First-principles data

- Y3Rh2Au3 (space group P-62m), (20-21) surface: r2SCAN surface energy per unit area 1.2 J/m²